Task: estimate the ωB97M-V/SMD//B3LYP-D4 result for TS2 of the aqueous Si(NH2)2F-NHSiH3 + H2O reaction assisted by HF (Si–N cleavage, cluster model of SiN_x) (3 further explicit waters, etchant at 1 mol/L, associative path; at this point: 3 H transfers).
Answer: Wiberg bond order between the central Si and the leaving N 0.77, intrinsic atomic orbital (IAO) charge on the Si center 1.81 e and leaving N atom charge (IAO) -1.18 e

Q: What does PBEsol give for Cl substituting for Al at the Σ3 (111)[1-10] symmetric tilt grain boundary in NiAl with the CsCl structure (one solute atom per 0.57 nm²) (remark: not checked against measurements)?
A: The E_seg at the most stable segregation site, relative to a substitutional site in bulk NiAl (negative if bound) is -0.86 eV.

Q: What does ωB97M-V//ωB97X-D3(BJ) give for MoCl4 + SiH2Cl2 → Mo(SiHCl2)Cl3 + HCl (silylation, gas phase) (remark: not checked against measurements)?
A: The H(products) − H(reactants) at 298 K is 69.9 kJ mol⁻¹, the ΔG_r at 1 bar and 100 °C is 73.4 kJ mol⁻¹, the ΔG_r at 1 bar and 200 °C is 75.0 kJ mol⁻¹, the ΔG_r at 1 bar and 300 °C is 76.7 kJ mol⁻¹ and the ΔG_r at 1 bar and 400 °C is 78.3 kJ mol⁻¹.

Q: What does DLPNO-CCSD(T)/CBS//B3LYP-D4 plus ωB97M-V/SMD solvation give for the aqueous cleavage of the Al-N bond of [Al(OH)3-NH2]⁻ (a cluster model of AlN in an alkali) by H2O2 (keeping its O-O bond) (3 further explicit waters, etchant at 1 mol/L, a path on which the metal first binds the new group) (remark: this method missed its lab check; the change with temperature is unreliable; the metal has fewer neighbors than in many solids, so may react far more easily than its film; the metal may hold too few waters; ωB97M-V's barriers on metals are below measured ones)?
A: The log10 of the reaction rate per bond in 1/s from the Eyring equation at 80 °C with 1 M etchant is 6.4.

Task: estimate the PBEsol on HSE06 geometries result for a Ta dopant on a Hf site in monoclinic HfO2 (P2_1/c, monoclinic) (charge 0, spin 1/2, about C1 symmetry, nucleus: Hf with 7 O at 2.05 to 2.25 Å, 3.44 Å from the atom with the most spin).
Answer: net spin within the atom's Voronoi cell 0.021 electrons

Task: estimate the r2SCAN result for O vacancy near the amorphous SiO2/amorphous InGaZnO4 interface (model 2) (0.5 Å into the amorphous InGaZnO4 from interface 2) (remark: one site in one model; a metastable level in HSE06; the glass itself may hold the carrier; the same calculation in HSE06 missed its lab check).
Answer: (+1/0) charge transition level above the a-InGaZnO4 VBM 1.12 eV

Task: estimate the RPBE//r²SCAN+rVV10 result for the etch step (*F)2(*O)2(*OH)Zn → the surface without it + ZnF2(g) (ZnF2 leaving; once the site has reacted with 2 HF) on bare amorphous InGaZnO4 (1.16 nm² cell) (remark: not checked against measurements; one patch of a glass that a learned potential made; other bonds change too; the products lie above the transition state; the saddle covers only part of the step).
Answer: energy barrier 1.22 eV and largest cumulative energy rise from any state to a later one on the reaction and desorption pathway 1.42 eV

Q: What does LAK ΔSCF on r²SCAN geometries give for an O atom (of a hydroxyl; neighbours In at 2.08 Å (which has 5 O), In at 2.28 Å (4 O), Zn at 2.29 Å (5 O); H at 0.986 Å; 0.99 Å from the defect) at interstitial H (charge -1; as a hydroxyl; nearest metals Zn at 2.3 Å, In at 2.5 Å, In at 2.8 Å, Zn at 2.8 Å and Ga at 3.1 Å) in a-In–Ga–Zn–O with cation ratio In:Ga:Zn = 1:1:2 (remark: a learned potential made the glass; it may ionize in a larger cell; metals trap two of the electrons, and in HSE06 such forms are almost never as stable as charge +1; includes a lasting rearrangement of the glass; without the cell's charged background, about 0.2 eV higher per unit of positive charge)?
A: The core-electron binding energy shift ΔCEBE of O 1s from the O mean in the defect-free film is 1.20 eV.

Q: What does ωB97M-V//r²SCAN+rVV10 give for the reaction ZrCl2* + F* + SiCl4(g) → ZrCl3* + SiFCl3(g) at a top Zr atom (originally bonded to already come out onto the surface, 6.4 Å from its site, and has 6 F) on fluorinated monoclinic ZrO2(-111), with 18.0 F per nm² (in a rebuilt form of the surface, 1.33 nm² cell) (remark: not checked against measurements; the surface has many rebuilt forms, and lower ones may exist; the surface is metastable, as it has a lower form)?
A: The reaction energy of the ligand's uptake is -0.26 eV.

Task: estimate the r2SCAN result for vacancy-mediated Mo diffusion in RuAl (Pm-3m, cubic) (on Al's site, paired with a vacancy of Al) (remark: not checked against measurements; the vacancy wasn't relaxed in its final electronic state).
Answer: vacancy–solute binding energy, positive for attraction 0.01 eV

Task: estimate the RPBE//r²SCAN+rVV10 result for the reaction Ge2H6(g) → GeH3* + GeH3* (dissociative adsorption) at two bonded surface atoms (bare Ge and bare Ge) on otherwise H-saturated Si(110) (1.25 nm² cell) (remark: not checked against measurements).
Answer: ΔE_ads before reaction (negative if bound) 0.22 eV and E_rxn at the most stable site found (product vs. separated reactants) -0.90 eV

Task: estimate the ωB97M-V/C-PCM//B3LYP-D4 result for the aqueous cleavage of the Si-B bond of SiH2(OH)-BH3⁻ (a cluster model of boron-doped silicon) by water (3 further explicit waters, in pure water, direct path with no adduct) (remark: this method missed its lab check).
Answer: G_rel of the reactant complex (RC) at 25 °C, with the infinitely separated reactants set to zero 11.5 kJ mol⁻¹, ΔG‡ of the first step (H transfer) measured from the separated reactants at 25 °C 143.8 kJ mol⁻¹, free energy ΔG_int at 25 °C of the reaction intermediate prior to bond scission relative to the free reactants 40.8 kJ mol⁻¹, Gibbs energy of the second transition state relative to the separated reactants (Si-O forms and Si-B breaks, 25 °C) 51.2 kJ/mol and relative free energy of the product complex (PC) at 25 °C, with the sum of the isolated reactants set to zero -84.8 kJ mol⁻¹

Task: estimate the PBEsol at r²SCAN's lattice result for Ge on Al's site next to interstitial H in alpha-Al2O3 (R-3c) (charge -1, C3 symmetry, local vibrational mode: the highest of 2, mainly a stretch of Ge-H) (remark: rough, as the stretch pulls hard on its neighbours).
Answer: vibrational frequency in the harmonic approximation 2403 cm-1

Task: estimate the r2SCAN result for an O atom (bonded to 1 Al at 1.73 Å and 1 Ta at 1.85 Å with an angle of 129°; 1.9 Å into the amorphous Al2O3 from the electrode's outer plane) in a stack of amorphous Al2O3 between TaN(001) electrodes with 4.8 more O per nm² (remark: one small model of the interface; the stack has a lower, rebuilt form).
Answer: net atomic charge of O from Bader analysis of the ground state -1.35 e and core-hole-induced increase in on-site electron occupation for bands within about 1 eV of E_F 0.00

Task: estimate the HSE06//r²SCAN+rVV10 result for the reaction H(surface) + HCl(g) → Cl(surface) + H2(g) on Si(111), with one H on each top Si atom, after replacing 2.6 H per nm² by Cl (1.15 nm² cell) (remark: r2SCAN+rVV10 missed its lab check on metals).
Answer: mean reaction energy between zero coverage and this coverage -0.66 eV and ΔE_r averaged over the coverage interval starting at 0.9 nm⁻² and ending at this coverage -0.65 eV

Q: What does rev-vdW-DF2 give for atomic F on the Si-terminated tetragonal WSi2(112) surface (1.2 F atoms/nm², most stable site) (remark: this method missed its lab check on pure metals)?
A: The adsorption energy (F taken from gaseous HF minus ½ H2, negative if exothermic) is -1.82 eV.

Task: estimate the rev-vdW-DF2//r²SCAN+rVV10 result for the etch step *Ga + *OH + HF(g) → *Ga-F + H2O(g) (HF turning OH into H2O) on GaAs(110), with one OH on each top Ga and one H on each top As (1.35 nm² cell) (remark: not checked against measurements; the surface is metastable, as it has a lower form).
Answer: reaction barrier with respect to the adsorbed reactant 0.33 eV, transition-state energy relative to the separated reactants -0.51 eV, transition-state energy relative to the adsorbed products 0.33 eV and largest cumulative energy rise from any state to a later one on the reaction and desorption pathway 0.46 eV

Q: What does r2SCAN give for SiGe (F-43m) with Sb on 0.926% of the Si sites (2.2×10²⁰ cm⁻³) (ordered alloy, periodic array of neutral dopants, at the undoped r2SCAN lattice) (remark: not checked against measurements)?
A: The mean linear strain ε_lin if the fixed-cell constraint were released is 0.078 %, the Δa/a per unit doping concentration is 3.58 Å^3 and the computed bandgap shift caused solely by the dopants' lattice strain is 0.004 eV.

Q: What does r²SCAN+rVV10 give for La-substituted wurtzite AlN (8.33% cation-site substitution) (stress-free, one quasi-random Al44La4N48 cell, lowest unconstrained path found for polarization reversal in 48 formula units) (remark: not checked against measurements)?
A: The switching barrier E_b is 55.9 meV per formula unit.

Q: What does PBEsol give for polar orthorhombic (Pca21) HfO2 with Lu on 12.5% of the cation sites and Ta on 12.5% of the cation sites (stress-free, one quasi-random Hf24Lu4Ta4O64 cell, single domain, axis 1 the long one and 3 along the polarization as counted from fluorite) (remark: not checked against measurements)?
A: The elastic modulus C44 is 87 GPa, the elastic modulus C55 is 87 GPa and the elastic modulus C66 is 128 GPa.

Q: What does r²SCAN on r²SCAN+rVV10 geometries give for a Cl atom (bonded to Ti, and to Mo of the surface) of intact adsorbed TiCl4 on Mo(110), with half a layer of O in threefold hollows (2×1) (coverage 0.89 per nm²) (remark: partly dissociated, with a bond stretched by over 18%; at best metastable, as a reacted form is lower)?
A: The Bader atomic charge q(Cl) in the electronic ground state is -0.58 e, the Cl Bader charge (core-hole state, incl. hole charge) is -0.03 e and the number of electrons gained by the adsorbate on core-hole formation from Bader analysis, which overestimates the charge transfer is 0.60.

Task: estimate the r2SCAN result for an O atom (neighbours Zn at 1.96 Å (which has 3 O), Zn at 2.03 Å (4 O), Zn at 2.05 Å (4 O), Zn at 2.22 Å (4 O); 4.25 Å from the defect) at an O vacancy holding one H (charge 0; as H on metal; the missing O was bonded to 1 Ga and 3 Zn; nearest metals Ga at 1.9 Å, Zn at 2.4 Å, Zn at 2.6 Å, Ga at 2.8 Å and Zn at 2.9 Å) in amorphous GaZnO_x (Ga/Zn = 1/1) (remark: not checked against measurements; a learned potential made the glass; this form is never the stable one in HSE06).
Answer: ¹⁷O isotropic hfcc -42.2 MHz, oxygen-17 principal hyperfine parameter A of smallest magnitude -25.1 MHz, ¹⁷O hyperfine coupling A_yy (intermediate-magnitude principal value) -25.3 MHz and largest-magnitude principal component of the oxygen-17 hyperfine interaction -76.2 MHz

Task: estimate the optB88-vdW//r²SCAN+rVV10 result for MoCl5 adsorbed on a full inhibitor layer of butanoic acid (bound by nPrCOOH + OH* → C4H7O2* + H2O; 3.4 per nm²) on amorphous SiO2 with 4.1 OH per nm² (1.45 nm² cell) (remark: not checked against measurements; one patch of a glass that a learned potential made; the slab has a lower form).
Answer: adsorption energy for molecular (undissociated) adsorption, negative if favourable -1.43 eV

Q: What does ωB97M-V//r²SCAN+rVV10 give for AlMe2Cl adsorbed on 4H-SiC(0001), with one OH on each top Si atom (coverage 1.02 per nm², intact) (remark: not checked against measurements; an idealized termination; counts from the monomer, though the vapour can be largely dimers)?
A: The adsorption energy E_ads (negative = exothermic) is -1.01 eV.

Q: What does transition-state theory on r²SCAN+rVV10 give for the reaction SiH(NMe2)3 → Si(NMe2)3* + H* (SiH(NMe2)3 = tris(dimethylamino)silane) at a full inhibitor layer of (dimethylamino)trimethylsilane (bound by SiMe3(NMe2) → SiC5H14N* + ½ H2; 2.0 per nm²) on clean tungsten (110) surface (1.48 nm² cell, gas at 10 Pa) (remark: not checked against measurements; a product has no bond to the surface, and might desorb; from a constrained structure, not a true saddle; other bonds change too; with estimated vibrations)?
A: The log10 of the reverse rate constant in s⁻¹ at 250 °C is -18.4.

Task: estimate the RPBE//rev-vdW-DF2 result for the reaction cyclo[C(CHCH3)CHCH(O)CHCH]* → cyclo[C(CCH3)CHCH(O)CHCH]* + H* on Ru(10-11) (remark: not checked against measurements).
Answer: reaction energy for separately adsorbed reactants and products -0.20 eV

Q: What does ωB97X-D3(BJ) give for gaseous GaCl(NH2)⁻ (singlet, anion of: amidochlorogallium)?
A: The zero-point vibrational energy (ZPVE) is 0.668 eV, the lowest harmonic vibrational frequency is 72 cm-1 and the highest harmonic frequency ω_max is 3668 cm-1.

Q: What does r²SCAN+rVV10//rev-vdW-DF2 give for the CuO(a) → Cu(a) + O(a) dissociation step on the Cu(111) facet (remark: the same calculation in rev-vdW-DF2 missed its lab check; the saddle has no imaginary mode on a rigid slab)?
A: The activation energy from the adsorbed reactant is 0.13 eV.

Q: What does r²SCAN+rVV10 give for a free-standing (110) film of 12 cation layers cut from rock salt (Fm-3m) AlN (bare) (remark: not checked against measurements)?
A: The surface energy per unit area (mean of both faces) is 3.82 J m-2, the energy relative to bulk wurtzite (P63mc) is 745.2 meV per cation, the energy of the crystal that it was cut from relative to the bulk wurtzite (P63mc) phase is 289.1 meV per cation and the abs(E_vac(top face) − E_vac(bottom face)) is 0.00 eV.

Q: What does DD-RSH-CAM give for a Fe dopant on a Cd site in greenockite (CdS) (remark: less sure for a partly filled d or f shell; this method missed its lab check)?
A: The (0/+) level relative to the valence band maximum is 1.15 eV and the (0/+) level's depth below the conduction band minimum is 1.66 eV.

Q: What does r2SCAN give for an O atom (bonded to 2 In, 1 Ga and 1 Zn; 3.18 Å from the defect) at an O vacancy holding one H (charge +1; as H on metal; the missing O was bonded to 2 In and 1 Ga; nearest metals In at 2.0 Å, In at 2.4 Å, Ga at 2.4 Å, Ga at 3.2 Å and Zn at 3.5 Å) in a-In–Ga–Zn–O with cation ratio In:Ga:Zn = 3:1:2 (remark: not checked against measurements; a learned potential made the glass; without the cell's charged background, about 0.2 eV higher per unit of positive charge; with the core hole its sign may differ)?
A: The initial-state O 1s core-level binding energy shift relative to the O average in the defect-free film is -0.37 eV and the initial-state chemical shift of the O 1s XPS binding energy from the same atom's defect-free value is -0.09 eV.

Task: estimate the HSE06-D3(BJ)//r²SCAN+rVV10 result for the reaction [C5H7O2]* + TiCl4 → Cl* + [C5H7O2]TiCl3 at a full inhibitor layer of acetylacetone (enol) (bound by Hacac + NH2* → C5H7O2* + NH3; 3.4 per nm²), less one molecule per cell, on amorphous Si3N4 surface with 4.3 NH2 nm⁻² and 4.3 NH nm⁻² (1.16 nm² cell) (remark: not checked against measurements; its edge-sharing tetrahedra may be unusually reactive; one patch of a glass that a learned potential made; the slab has a lower form).
Answer: transition-state energy relative to the separated reactants 1.66 eV, energy barrier with respect to the adsorbed state 2.75 eV, energy of the adsorbed products relative to the separated reactants 0.05 eV and overall reaction energy, separated reactants to separated products -0.14 eV